Simulation summary

KNbO3/PbZr0.75Sn0.25O3 heterojunction, strained to KNbO3 (001) by a dielectric-dependent hybrid + spin-orbit coupling (remark: this method failed a lab check: barrier for electrons) => CBM of the second layer relative to the first layer 0.781 eV